Sr3Se2Te in P-3m1
functional: GLLB-SC
mean electron effective mass: 0.40 m_e